Calculated properties

Cu (Fm-3m), B-S pair (interstitial B and S on Cu's site), 108-site supercell by DFT-r2SCAN (remark: not checked against measurements; the lone B has another site of nearly the same energy; only an order of magnitude, with no vibrational entropy) -> log10 of the equilibrium association constant K = [XY]/([X][Y]) in dilute solution at 100 °C (pair and free-solute concentrations per host atom) 7.7, log10 of the equilibrium association constant K = [XY]/([X][Y]) in dilute solution at 400 °C (pair and free-solute concentrations per host atom) 4.6
cubic Mo (molybdenum) (#229), interstitial H paired with Ti substituting for Mo, 108-atom host supercell by DFT-r2SCAN (remark: not checked against measurements; only an order of magnitude, with no vibrational entropy) -> log10 of the equilibrium association constant K = [XY]/([X][Y]) in dilute solution at 100 °C (pair and free-solute concentrations per host atom) 3.9, log10 of the equilibrium association constant K = [XY]/([X][Y]) in dilute solution at 400 °C (pair and free-solute concentrations per host atom) 2.5